* non-crystalline InGaZnO₄, O atom (neighbours Ga at 1.88 Å (which has 4 O), Zn at 2.03 Å (4 O), In at 2.24 Å (5 O), In at 2.30 Å (5 O); 3.74 Å from the defect) at an O vacancy holding two H (charge +1; as H2; the missing O was bonded to 2 In and 1 Ga; nearest metals In at 2.1 Å, Ga at 2.3 Å, In at 3.0 Å, Ga at 3.7 Å and Ga at 3.8 Å): LAK on r2SCAN geometries (remark: not checked against measurements; a learned potential made the glass; it may ionize in a larger cell; this form is never the stable one in HSE06) ¹⁷O Fermi contact term -67.1 MHz, smallest-magnitude principal value of the ¹⁷O hyperfine tensor -61.1 MHz, ¹⁷O hyperfine principal value (intermediate in magnitude) -61.2 MHz, ¹⁷O hyperfine principal value (largest in magnitude) -79.0 MHz